{"formula": "tetragonal GdTeSe2O", "sg": "P4/nmm", "xc": "PBEsol+SOC", "net magnetic moment [μB/atom]": 1.39}
{"formula": "trigonal Zr3C2", "sg": "P-3m1", "xc": "r2SCAN", "phonon-limited resistivity at 300 K [μΩ cm]": 38.7}